Calculated properties

When the (110) surface of InGaAlP3 (C2221) (15.9 Å film) is calculated with DFT-PBEsol, the surface energy is 1.32 J/m².
When a barium dopant on a strontium site in Pd5Sr (P6/mmm) (1 out of 6) is calculated with DFT-PBEsol, the substitution energy is 0.20 eV.
When rocksalt BaSe (001) (Fm-3m) (d_slab = 9.8 Å) is calculated with DFT-PBEsol, the electron affinity is 2.45 eV. Measurements on BaSe (cubic, Fm-3m) find an electron affinity of 0.95 eV (298 K).
When AuInSn2 (P4/mmm) is calculated with PET-OMat-S (machine-learned potential), the bulk modulus is 54 GPa.
When rh-In2O3 (0001) (d_slab = 9.7 Å) is calculated with rVV10, the theoretical smallest direct gap is 1.321 eV. Experimentally, bulk In2O3 (bixbyite, Ia-3) has a band gap of 2.9 eV.
When an antimony dopant on a tantalum site in VNbTaN3 (P3m1) (1 out of 4) is calculated with revTPSS (remark: doubtful: it includes the strain energy of another functional's geometry), the substitution energy is 5.45 eV.
When tetragonal Pt2Si (100) (d_slab = 9.9 Å) is calculated with MACE-MPA-0 (machine-learned potential) (remark: doubtful), the surface energy is 1.42 J/m².
We ran DFT (LDA) on an isolated sheet of ReMoSe4 (Cm) (1-layer) (remark: doubtful: it includes the strain energy of another functional's geometry) and found that its energy of formation is -0.39 eV per atom.
When ZnBe3S2Se2 (11-20) (R3m) (d_slab = 3.6 Å) is calculated with WC, the electron affinity is 2.84 eV.
We ran PBE+D3(BJ) on a sheet of PbZnTe2 (P63mc) (1 layer) and found that its cleavage energy is 0.33 J/m².
When Cr3MoB4 (Amm2) is calculated with DFT (LDA), the density of states within about 0.4 eV of the Fermi level is 0.632 states/eV per atom.
We ran DFT-PBEsol on c-Si (111) (H-passivated thin film, t = 18.8 Å) and found that its surface energy relative to the bulk and H2 molecules is 0.166 J/m².
We ran PBEsol+D3(BJ) on a neutral germanium vacancy defect in Pb3C2Ge (P3m1) (24-atom host supercell) and found that its density of states within about 0.4 eV of the Fermi level is 0.277 states/eV per atom.
We ran HSE06@PBE on a sheet of BiSbTe3 (P21/m) (2 layers) and found that its theoretical smallest direct gap is 0.748 eV.
We ran DFT-PBEsol on Cr2Nb2CN (110) (P4mm) (d_slab = 8.6 Å) and found that its surface energy is 2.15 J/m².
When an isolated sheet of ZrHf2S6 (C2/m) (1-layer) is calculated with DFT (LDA) (remark: doubtful: it includes the strain energy of another functional's geometry), the energy of formation is -1.72 eV per atom.